Simulation summary

compound	space group	theory	energy of formation [eV/atom]
HgZnSeTe	P3m1	PET-OMAD-S (machine-learned potential)	-0.33
In₃AlGa₂N₆	No. 8	PBEsol+D3	-0.55